DFT results

According to r²SCAN, an In atom (with a share of the trapped electrons; neighbours O at 2.13, 2.16, 2.20 and 2.43 Å; nearest metal Zn at 2.80 Å; 2.62 Å from the defect) at interstitial H (charge -1; as a hydroxyl; nearest metals Zn at 2.3 Å, Zn at 2.4 Å, Ga at 2.6 Å, In at 2.6 Å and In at 3.0 Å) in a-InGaZnO (In:Ga:Zn = 1:3:2) (remark: not checked against measurements; a learned potential made the glass; metals trap two of the electrons, and in HSE06 such forms are almost never as stable as charge +1; without the cell's charged background, about 0.2 eV higher per unit of positive charge; with the core hole its sign may differ) has an In 1s binding energy shift in the initial-state approximation, relative to the In mean in the pristine film of 0.13 eV and an initial-state indium 1s core-electron binding energy minus that of the same atom without the defect of 0.39 eV.
At the harmonic transition-state theory on optB88-vdW//rev-vdW-DF2 level, the elementary step Ni(CH<sub>2</sub>CHCH<sub>2</sub>)(ads) → Ni(CH<sub>2</sub>CCH<sub>2</sub>)(ads) + H(ads) on SiCl-precovered (8.6 nm⁻²) δ-Ni<sub>2</sub>Si(100) with Ni termination, indexed in the b < a < c setting (cell cross-section 1.05 nm^2) (remark: the same calculation in rev-vdW-DF2 missed its lab check on clean surfaces' barriers; the layer rearranges into a lower form than its reference; the layer has a lower arrangement that the search missed; counts from the reactant's rearranged layer; the top may be too high, as its layer is in a higher form than the reactant's; a lower path may have been missed; no saddle, and the path may rise further) shows a log10 of the forward rate constant in s⁻¹ at 200 °C of -23.0, a log10 of the forward rate constant in s⁻¹ at 300 °C of -17.0 and a log10 of the forward rate constant in s⁻¹ at 400 °C of -12.7.